Computed values

| compound | symmetry | system | method | remark | result |
|---|---|---|---|---|---|
| bixbyite In2O3 | - | silicon–nitrogen defect pair (Si_In–N_O), charge +4, C1 symmetry, local vibrational mode: the highest of 6 found about its light atoms, shared by the defect's Si and N | DFT (r2SCAN) | its lab check passed, but had no case like this; the defect has a further local mode, which wasn't calculated | harmonic wavenumber 992 cm-1; harmonic wavenumber (³⁰Si in place of ²⁸Si at the defect's Si) 988 cm-1; harmonic wavenumber (¹⁵N in place of ¹⁴N at the defect's N) 968 cm-1 |
| α-cristobalite SiO2(101) with 4.9 single silanols per nm² | - | band of the antisymmetric Si-O stretch of O bonded to two Si (one mode per cell) at the reacting site after the step O-SiMe3* + Si2Cl6 → O-Si(SiCl3)Cl2* + SiMe3Cl (earlier: SiMe3(NMe2) binds at O-H and loses NMe2 as HNMe2; SiCl3 = trichlorosilyl), 1.6 nm² cell | rev-vdW-DF2 | such values missed their lab check in r2SCAN+rVV10; the product may have lower forms | harmonic wavenumber 1073 cm-1 |
| bare Ru(0001) | - | band of the W-F stretch of F bonded to Ru and W (mixed with the skeletal bend at W bonded to five F and three Ru; the lower in wavenumber of 2 such; one mode per cell) at the reacting site before the step WF5* → WF4* + F* (earlier: WF6 dissociates at its bond to F), 1.0 nm² cell | rev-vdW-DF2 | such values missed their lab check in r2SCAN+rVV10 | harmonic wavenumber 356 cm-1 |
| H-terminated Si(100)-(2×1) (one H per dimer atom) | - | band of the skeletal bend at C bonded to two C and Si (mixed with the skeletal bend at CH bonded to two C; one mode per cell) at the reacting site after the step Si-H* + SiPh(OMe)3 → Si-SiPh(OMe)2* + MeOH, cell covering 1.2 square nanometres | rev-vdW-DF2 | the product may have lower forms | harmonic wavenumber 441 cm-1 |
| aminated monoclinic HfO2(001), with 3.8 bridging NH2 and 3.8 bridging OH per nm² | - | loss peak (mostly the scissor of NH2 bonded to two Hf) in the infrared difference spectrum (after less before, reacting groups only, field normal to the surface, 20 cm-1 line width) of the step N-H* + MoO2Cl2 → N-MoO2Cl* + HCl, 1.1 nm² cell | r²SCAN+rVV10 | such values missed their lab check in r2SCAN+rVV10; the product may have lower forms | harmonic wavenumber 1559 cm-1 |
| β-Si3N4(0001) with 6.0 NH2 and 6.0 NH per nm² | - | gain peak (mostly the scissor of NH2 bonded to Si) in the infrared difference spectrum (after less before, reacting groups only, field normal to the surface, 20 cm-1 line width) of the step N-H* + HfCl4 → N-HfCl3* + HCl, 1.5 nm² cell | r²SCAN+rVV10 | such values missed their lab check in r2SCAN+rVV10; the product may have lower forms | harmonic wavenumber 1559 cm-1 |
| HfSiO4 | I41/amd | Si on Hf's site next to a vacancy of Hf, charge -4, C2 symmetry, local vibrational mode: the 2nd highest of 3 found about its light atoms, in a phonon gap | PBEsol at r²SCAN's lattice | its lab check passed, but had no case like this | harmonic wavenumber 739 cm-1 |
| monoclinic ZrO2 | P21/c, no. 14 | silicon–scandium defect pair (Si_Zr–Sc_Zr), charge -1, C1 symmetry, local vibrational mode: the 3rd highest of 3, mainly a stretch of O-Si | RPBE at r²SCAN's lattice | its lab check passed, but had no case like this | harmonic wavenumber 824 cm-1 |
| wurtzite AlN | P63mc | O on N's site next to Si on Al's site, charge 0, Cs symmetry, local vibrational mode: the 2nd highest of 2, mostly of atoms other than the defect's O and Si, in a phonon gap | PBEsol at r²SCAN's lattice | its lab check passed, but had no case like this | harmonic wavenumber 588 cm-1 |
| ZnO | - | tin–silicon defect pair (Sn_Zn–Si_Zn), charge +2, Cs symmetry, local vibrational mode: the 6th highest of 6, mostly of atoms other than the defect's Si, in a phonon gap | DFT (r2SCAN) | its lab check passed, but had no case like this | harmonic wavenumber 282 cm-1; harmonic wavenumber (³⁰Si in place of ²⁸Si at the defect's Si) 281 cm-1 |
| adsorbate-free Al(111) | - | gain peak (mostly the symmetric C-H stretch of CH3 bonded to C) in the infrared difference spectrum (after less before, reacting groups only, field normal to the surface, 20 cm-1 line width) of the step Ru(dmbd)(CO)3 → Ru(dmbd)(CO)2* + CO* (dmbd = 2,3-dimethylbutadiene), cell covering 1.1 square nanometres | r²SCAN+rVV10 | such values missed their lab check in r2SCAN+rVV10; the product may have lower forms | harmonic wavenumber 3010 cm-1 |
| tetragonal SrTiO3 | - | hydrogen–vacancy defect pair (H_i–V_Sr), charge -1, Cs symmetry, local vibrational mode: the 2nd highest of 2, a bend or wag of H across its bond to O | HSE06 at r²SCAN's lattice | the perfect host has unstable modes in r2SCAN | harmonic wavenumber 924 cm-1 |